Calculated properties

Q: What does DFT (LDA) give for ScAgZrS4 in Imma?
A: The calculated min. direct gap is 0.403 eV.

Task: estimate the DFT-HSE06 result for BAl3P3As in P3m1, no. 156.
Answer: calculated min. direct gap 1.292 eV